First-principles data

| compound | case | functional | shortest Ru-Mo distance [Å] | Bader charge of the Ru solute [e] | expansion normal to the boundary, relative to the clean one [Å] |
|---|---|---|---|---|---|
| ruthenium-containing Σ = 13 (431)[-111] symmetrical tilt boundary in body-centred cubic Mo | sitting substitutionally on Mo positions, solute excess counted as 0.99 solute atoms per nm² | r²SCAN | 2.47 | -1.00 | -0.02 |